We ran optB88-vdW//r2SCAN+rVV10 on the reaction BuSH → SBu* + H* (by S-H scission, with the H going to the surface's O; BuSH = butanethiol) on ruthenium (0001) surface with an ordered (2×2) oxygen adlayer in hcp hollows at 1/4 monolayer coverage (surface cell area 1.01 nm²) (remark: not checked against measurements) and found that its annealed-surface reaction energy, separated reactants to adsorbed products is -1.95 eV.